Computed values

According to r²SCAN, SrPt4Bi [F-43m] has a g(EF) of 0.78 per eV per atom. At the r²SCAN level, YZn4 [I4/mmm] shows a g(EF) of 0.47 per eV per atom. According to r²SCAN, GaHf4S8 [F-43m] has a g(EF) of 0.41 per eV per atom. At the r²SCAN level, NiRhSi [Pnma] shows a g(EF) of 0.63 per eV per atom. According to r²SCAN, ZnGa8 [I4/mmm] has a g(EF) of 0.37 per eV per atom. According to r²SCAN, Zr4Sn2CN [P-3m1] has a g(EF) of 0.35 per eV per atom. At the r²SCAN level, Mn2MoAl [P4/mmm] shows a g(EF) of 0.59 per eV per atom. According to r²SCAN, Cu2Ag [I4/mmm] has a g(EF) of 0.30 per eV per atom. At the r²SCAN level, NbMo6Cr [Amm2] shows a g(EF) of 0.44 per eV per atom. According to r²SCAN, ScZrSi [P4/nmm] has a g(EF) of 0.64 per eV per atom. According to r²SCAN, Mg2Pd5Si3 [Cmc21] has a g(EF) of 0.30 per eV per atom. At the r²SCAN level, Ba2Ir2Sn2B [C2/m] shows a g(EF) of 0.36 per eV per atom. At the r²SCAN level, SmIrSb [Pnma] shows a g(EF) of 0.46 per eV per atom. According to r²SCAN, ZrFe2Al5 [Cmme] has a g(EF) of 0.50 per eV per atom. According to r²SCAN, Mg2Zr7 [P-31m] has a g(EF) of 0.88 per eV per atom. According to r²SCAN, TaNi14Cu [P4/mmm] has a g(EF) of 1.12 per eV per atom. According to r²SCAN, Ba2Au4Zn3Bi [P-4m2] has a g(EF) of 0.46 per eV per atom. At the r²SCAN level, Y4MgAu [F-43m] shows a g(EF) of 1.07 per eV per atom. At the r²SCAN level, La2Pt3AuAl4 [P-4m2] shows a g(EF) of 0.67 per eV per atom. According to r²SCAN+rVV10, Zr5Se8 [Cm] has a g(EF) of 0.45 per eV per atom. At the r²SCAN level, Pd8Al2S [C2/m] shows a g(EF) of 0.38 per eV per atom. At the r²SCAN level, CoCu2 [Cmcm] shows a g(EF) of 0.49 per eV per atom. According to r²SCAN+rVV10, Ba2MgPd4Bi3 [P-4m2] has a g(EF) of 0.48 per eV per atom. At the r²SCAN level, La2Ir2Al3 [C2/m] shows a g(EF) of 0.50 per eV per atom. According to r²SCAN, Ca2Pt3Ga4Sn [P-4m2] has a g(EF) of 0.42 per eV per atom. At the r²SCAN level, Zn4Ga4Al [I4/mmm] shows a g(EF) of 0.33 per eV per atom. At the r²SCAN level, HfZrFeRh [F-43m] shows a g(EF) of 0.44 per eV per atom. At the r²SCAN level, Mg2Au4Al3 [Cmce] shows a g(EF) of 0.29 per eV per atom. According to r²SCAN, La2Ni4CuAs3 [P-4m2] has a g(EF) of 0.48 per eV per atom. At the r²SCAN level, Y3Fe7Al2 [R-3m] shows a g(EF) of 0.64 per eV per atom. According to r²SCAN, ScPd6Cu [Fm-3m] has a g(EF) of 0.81 per eV per atom. At the r²SCAN level, HfMoC2 [R3m] shows a g(EF) of 0.024 per eV per atom.